First-principles data

compound  space group  system  method  remark  result
Sc3CoRh2Pt6  C2/m  -1.2% biaxial strain in the (001) plane  r2SCAN meta-GGA  -  mean atomic volume 15.1 A^3/atom
Y$_4$P$_3$Bi  Pm$\bar{3}$m, no. 221  -  MACE-MPA-0 (machine-learned potential)  -  enthalpy of formation -1.32 eV per atom
VRu$_2$Ga  Fm$\bar{3}$m, no. 225  -  TPSS  -  density of states N(E) averaged over approximately E$_F$ ± 0.4 eV 0.294 states/eV per atom
LiAgB2S4  I-4  -  PET-MAD-S 1.6 (machine-learned potential)  -  enthalpy of formation -0.65 eV per atom
MoPt2Cu  I4/mmm  -  EAM (force field)  -  mean atomic volume 14.3 A^3/atom
TiWNi2Si2  P21/m  at 5 GPa  LAK  -  density of states N(E) averaged over approximately E$_F$ ± 0.4 eV 0.571 states/eV per atom
Nb3MoRu2  P4/mmm  +1.5% uniaxial strain along [001]  DFT-LDA  doubtful: the k-mesh, or the interpolation on it, may be too coarse  density of states N(E) averaged over approximately E$_F$ ± 0.2 eV 0.812 states/eV per atom
RuAu$_3$Al$_4$  P4/mmm, no. 123  on the lattice of RuPt3Al4  r2SCAN meta-GGA  -  calculated bandgap 0.00 eV
ordered Mg$_{1.5}$Zn$_{0.5}$Au  Cmmm, no. 65  -3% uniaxial strain along [010], other dimensions held  r2SCAN meta-GGA  -  mean nearest-neighbour (NN) spacing 2.766 Å; smallest first-neighbour distance of gold 2.733 Å; maximum distance from Au to its first-shell neighbors 3.432 Å
Cd4SeSTe2  I-4  -  SevenNet-l3i5 (machine-learned potential)  -  enthalpy of formation -0.54 eV per atom
Sr$_2$IrCu  R3m, no. 160  -  PET-OMat-S (machine-learned potential)  -  bulk elastic modulus 37 GPa
In$_5$AlP$_5$As  P3m1, no. 156  -  GW (G0W0@r2SCAN)  -  calculated bandgap 1.22 eV